Simulation summary

1. Nd3AgSiSe7 (P6_3): r2SCAN+rVV10 average Bader charge of Ag 0.13 e, average Bader charge of Nd 1.89 e, average Bader charge of Si 2.24 e, average Bader charge of Se -1.15 e